DFT results

We ran DFT-HSE06 on a neutral gallium vacancy (next to 6 Ga) in Zn3Ga5 (R-3m) (32-atom cell, Ga-rich) (remark: doubtful: it includes the strain energy of another functional's geometry) and found that its defect formation enthalpy ΔHf is -0.1 eV. When a neutral oxygen self-interstitial in MgCd2Zn4O7 (Cm) (42-atom cell, from the pure elements) is calculated with mBEEF (remark: doubtful: it includes the strain energy of another functional's geometry), the defect formation enthalpy ΔHf is 1.2 eV. We ran r²SCAN+rVV10 on neutral antisite zinc on the mercury sublattice (site 2 of 4) in MgHg4Zn3S8 (P3m1) (48-atom cell, from the pure elements) and found that its defect formation enthalpy ΔHf is -1.6 eV. We ran DFT-HSE06 on a neutral interstitial hydrogen atom in Sr2La4Sn3O2 (I4/mmm) (33-atom cell, from the pure elements) (remark: doubtful: it includes the strain energy of another functional's geometry) and found that its defect formation enthalpy ΔHf is 0.2 eV. We ran DFT-PBEsol on a neutral Pt vacancy (next to 6 Hf, 2 Pt and 4 Si) in HfPtSi (P21/m) (36-atom cell, from the pure elements) and found that its defect formation enthalpy ΔHf is 3.1 eV. We ran DFT-r2SCAN on a neutral germanium vacancy (5-fold site) in LaAu2Ge2 (P4/nmm) (30-atom cell, from the pure elements) (remark: doubtful) and found that its defect formation enthalpy ΔHf is 1.6 eV. When neutral antisite arsenic on the aluminum sublattice (next to 2 As and 2 Sb) in In4Al4As3Sb5 (Fmm2) (32-atom cell, from the pure elements) is calculated with DFT (LDA) (remark: doubtful: it includes the strain energy of another functional's geometry), the defect formation enthalpy ΔHf is 1.6 eV. We ran PET-MAD-S 1.6 (machine-learned potential) on neutral antisite zinc on the bismuth sublattice in ZnGaBi (F-43m) (24-atom cell, from the pure elements) and found that its defect formation enthalpy ΔHf is 0.0 eV. We ran DFT-PBEsol on a neutral nickel vacancy in Co3Ni3Cu (P6_3/m) (28-atom cell, from the pure elements) and found that its defect formation enthalpy ΔHf is 1.7 eV. We ran HISS on a neutral zirconium self-interstitial in fcc Zr (27-atom cell, from the pure elements) (remark: doubtful: it includes the strain energy of another functional's geometry) and found that its defect formation enthalpy ΔHf is 4.6 eV. We ran DFT-HSE06 on a neutral Sb vacancy in Al4As3Sb (Amm2) (48-atom cell, from the pure elements) (remark: doubtful: it includes the strain energy of another functional's geometry) and found that its defect formation enthalpy ΔHf is 3.5 eV. When neutral antisite gallium on the zinc sublattice in Ca2ZnGa6 (C2/m) (36-atom cell, from the pure elements) is calculated with PET-MAD-S 1.6 (machine-learned potential), the defect formation enthalpy ΔHf is 0.1 eV. When a neutral ruthenium vacancy (6-fold site) in Hf4Ru7Si6 (Im-3m) (34-atom cell, from the pure elements) is calculated with DFT-PBEsol, the defect formation enthalpy ΔHf is 4.3 eV. We ran DFT (LDA) on a neutral chlorine vacancy in MgAgCl3 (R-3) (40-atom cell, from the pure elements) (remark: doubtful: it includes the strain energy of another functional's geometry) and found that its defect formation enthalpy ΔHf is 3.9 eV. When a neutral Cu vacancy in Ca3Mg2Cu2P4 (P-3m1) (33-atom cell, from the pure elements) is calculated with DFT-r2SCAN, the defect formation enthalpy ΔHf is 0.6 eV. We ran SevenNet-l3i5 (machine-learned potential) on a neutral interstitial nitrogen atom in Pd9Au2Zn (P4/mmm) (24-atom cell, from the pure elements) and found that its defect formation enthalpy ΔHf is 1.5 eV. We ran DFT-PBEsol on a neutral lead vacancy (site 2 of 3) in Pb5SnTe6 (P2/m) (24-atom cell, from the pure elements) and found that its defect formation enthalpy ΔHf is 1.8 eV. We ran r²SCAN-L on a neutral zirconium vacancy in HfZr2Zn3 (P4/mmm) (24-atom cell, from the pure elements) (remark: doubtful: it includes the strain energy of another functional's geometry) and found that its defect formation enthalpy ΔHf is 2.1 eV. We ran DFT (LDA) on neutral antisite indium on the silver sublattice in Sc4Ag2InAl (R-3m) (32-atom cell, from the pure elements) (remark: doubtful: it includes the strain energy of another functional's geometry) and found that its defect formation enthalpy ΔHf is -0.5 eV. We ran PET-OMAD-S (machine-learned potential) on a neutral gallium vacancy (4-fold site) in Ga2Al4N3As3 (P3m1) (36-atom cell, from the pure elements) and found that its defect formation enthalpy ΔHf is 0.1 eV. We ran DFT-PBEsol on a neutral interstitial oxygen atom in ordered Zr1.25Ti0.75N (Pmm2) (36-atom cell, from the pure elements) and found that its defect formation enthalpy ΔHf is -4.9 eV. When a neutral titanium vacancy (8-fold site) in Ti5Te8 (C2/m) (26-atom cell, Te-rich) is calculated with r²SCAN+SOC (remark: doubtful: it includes the strain energy of another functional's geometry), the defect formation enthalpy ΔHf is -1.0 eV. When a neutral vanadium vacancy (next to 12 V and 2 Zn) in V8Zn (I4/mmm) (27-atom cell, Zn-rich) is calculated with DFT-PBEsol, the defect formation enthalpy ΔHf is 2.6 eV. When neutral antisite indium on the gallium sublattice in InGaAl2P4 (Pmm2) (64-atom cell, from the pure elements) is calculated with DFT-PBEsol, the defect formation enthalpy ΔHf is 0.5 eV. We ran revTPSS on a neutral indium vacancy in LiPtIn2 (Fm-3m) (32-atom cell, from the pure elements) (remark: doubtful: it includes the strain energy of another functional's geometry) and found that its defect formation enthalpy ΔHf is 0.9 eV. We ran DFT-r2SCAN on a neutral niobium vacancy (site 5 of 5) in Nb12Al3Sn (Pmmm) (32-atom cell, from the pure elements) and found that its defect formation enthalpy ΔHf is 2.3 eV. When a neutral Ti vacancy (next to 6 N) in Ti3CN2 (P4/nmm) (48-atom cell, from the pure elements) is calculated with DFT-r2SCAN, the defect formation enthalpy ΔHf is 3.5 eV. When a neutral S-on-Cd antisite in CdZn3S2Se2 (Pm) (32-atom cell, from the pure elements) is calculated with DFT (LDA) (remark: doubtful: it includes the strain energy of another functional's geometry), the defect formation enthalpy ΔHf is 3.0 eV. When a neutral indium vacancy in Mg2Rh3In (Cmmm) (54-atom cell, from the pure elements) is calculated with PET-MAD-S 1.6 (machine-learned potential), the defect formation enthalpy ΔHf is 3.8 eV. We ran PET-OMat-S (machine-learned potential) on a neutral yttrium vacancy (site 2 of 2) in MgY3Pd2CuAl2 (Amm2) (36-atom cell, from the pure elements) and found that its defect formation enthalpy ΔHf is 2.9 eV. When a neutral interstitial hydrogen atom in Y2SnC (R-3m) (28-atom cell, from the pure elements) is calculated with SCAN+rVV10 (remark: doubtful: it includes the strain energy of another functional's geometry), the defect formation enthalpy ΔHf is -0.3 eV. When neutral antisite magnesium on the tin sublattice in MgYSn2 (P4/mmm) (32-atom cell, from the pure elements) is calculated with MS-B86bl (remark: doubtful: it includes the strain energy of another functional's geometry), the defect formation enthalpy ΔHf is 0.4 eV.